ZrTiP2Cl2 [Pm, no. 6]
functional: LDA
calculated band gap: 1.41 eV

SnSi5 [P3m1]
functional: HSE06@PBE
remark: doubtful: the step to a band edge, which was taken from another method's bands, may not hold here
calculated band gap: 0.60 eV

GeO2, film, in (001) orientation,, about 9 Å thick
functional: rev-vdW-DF2
calculated band gap: 0.47 eV

MgCdZnS2O [Cmc21, no. 36]
functional: GGA-PBE
calculated band gap: 1.14 eV